DFT results

We ran DFT-PBEsol on rhombohedral Bi2MnFeO6 (No. 146) and found that its magnetic moment per atom is 0.70 μB per atom.
We ran DFT-PBE on a film, in (010) orientation, of CoFe (film thickness ~8 Å, {110}-oriented with respect to the parent cubic axes, Mn in place of the outermost Fe) and found that its magnetic moment per atom is 2.32 μB per atom.
We ran PW91 on a (110) film of NiFe (about 9 Å thick ({100} on the underlying cubic axes), with Al for the outermost Fe) and found that its magnetic moment per atom is 0.94 μB per atom.
When tetragonal CoPdNi (No. 107) is calculated with DFT-PBE, the magnetic moment per atom is 0.92 μB per atom.